DFT results

With LDA, we obtain for trigonal ordered SnS₀.₆Se₁.₄ in P3m1 a reciprocal of the direction-averaged inverse hole effective mass of 0.544 m_0.
With LDA, we obtain for tetragonal Cs₂NaLaCl₆ in P4/mmm (pressurized to 4 GPa) (remark: doubtful) a reciprocal of the direction-averaged inverse hole effective mass of 3.094 m_0.
Calculations on tetragonal Li₂PtH₄ in I4/mmm with PBEsol (remark: doubtful) yield a reciprocal of the direction-averaged inverse hole effective mass of 1.246 m_0.
With r2SCAN, we obtain for rhombohedral MgCdSnGeO₆ in R3 (-2% strain applied along the [1-100] axis) a reciprocal of the direction-averaged inverse hole effective mass of 1.885 m_0.